DFT results

Li₂AgCd, (110) surface slab, roughly 9 angstroms thick by DFT-PBEsol -> unit-cell parameter a 4.568 Å, b 6.460 Å, mean distance to the closest neighbouring atom 2.742 Å, thickness between the outermost atoms 7.146 Å
MoN (#194) by DFT-PBE (remark: doubtful: the k-mesh, or the interpolation on it, may be too coarse) -> DOS near EF (about ±0.4 eV) 0.425 states/eV per atom
CoCu (#187) by MEAM (force field) -> B0 197 GPa
Mg₂Cd₂HgTe₃Se₂ (#5) by DFT-PBEsol -> formation energy per atom -0.58 eV per atom
CdZn₄S₃Te₂ (#160) by Stillinger-Weber (force field) -> cell volume per atom 24.2 A^3/atom
PbMgSeTe (112̄0) (#160), thickness t = 8.5 Å by DFT-PBE -> mean distance to the closest neighbouring atom 2.710 Å, film thickness t from the outermost nuclear positions 7.491 Å, shortest interatomic distance 2.560 Å
TaTiCN (#123), neutral carbon-on-nitrogen antisite defect, 32-atom simulation cell by DFT-PBE -> DOS near EF (about ±0.4 eV) 0.350 states/eV per atom
wurtzite AlP (101̄0) (#186), thickness t = 10.0 Å by LAK -> ionization potential 6.11 eV